Computed values

In2Ga2AlSb2As3 [Cm] | PBE | excess enthalpy over a mechanical mixture of Cm In2Ga2AlSb5 and Cm In2Ga2AlAs5: 4.306 meV atom⁻¹